Calculated properties

amorphous LaO (atomic ratio La:O = 40:60), Yb_La center, arithmetic mean over sites by HSE06 hybrid DFT (remark: this method missed its lab check; a learned potential made the glass; often inside a band) -> vertical level above valence band (charge 0 to -1) 5.21 eV, vertical level below conduction band (charge 0 to -1) -0.45 eV